| formula | symmetry | case | functional | theoretical band gap [eV] | experiment |
|---|---|---|---|---|---|
| YInOSe2 | Aem2, #39 | same cell size and shape as LaInOSe2 | HSE06 | 1.80 | - |
| LiCuSc2Se4 | I-42m, #121 | shear strain of +5.4% between the [100] and [001] directions | rev-vdW-DF2 | 1.49 | - |
| Nb3As | Pm-3n, #223 | - | HISS | 0.00 | Nb3As (Ti3P type, P42/n): band gap 0 eV (a metal, no gap) |
| Ti3Se4Te2 | P3m1, #156 | same cell size and shape as Hf3Se4Te2 | HSE06+D3(BJ) | 0.00 | - |
| Ba3BrCl5 | Amm2, #38 | - | HSE06 | 5.60 | - |
| RbAcTe2 | P6_3/mmc, #194 | - | r2SCAN | 2.30 | - |
| Sn2S3 | C2/m | - | rev-vdW-DF2 | 0.00 | Sn2S3 (Pnma): band gap 1.09 eV |
| SrMg4 | Fmmm | - | HSE12s | 0.00 | - |
| La2YFeRu2Si6 | C2, #5 | - | PBEsol | 0.00 | - |
| ordered Nb0.75Ta0.25Mo | P4/mmm, #123 | - | optB86b-vdW | 0.00 | - |
| AlN | Fm-3m | -0.5% biaxial strain in the (111) plane | LDA | 4.61 | unstrained AlN (P63mc): band gap 6.0 eV (direct) |
| Cu2CdI4 | P-42m, #111 | - | DD-RSH-CAM | 3.46 | - |